substitutional zinc on an zirconium site in a-Zr₄₁Si₁₁N₄₈ (mean of the per-site values) was studied in r2SCAN meta-GGA (remark: not checked against measurements; a learned potential made the glass; other atoms move most in some hops; some hops don't start from their lowest state; only 2 sites gave a value; sites were chosen for an easy hop of the host's atom), where its barrier to hop into a neighbouring Zr vacancy equals 0.49 eV.
Within PBEsol on r2SCAN geometries, substitutional gold on an zirconium site in a-Ru₅₀Zr₅₀ (mean of the per-site values) (remark: not checked against measurements; a learned potential made the glass; some hops end in hardly any well; only 1 site gave a value; sites were chosen for an easy hop of the host's atom) is found to have a barrier to hop into a neighbouring Zr vacancy of 0.53 eV.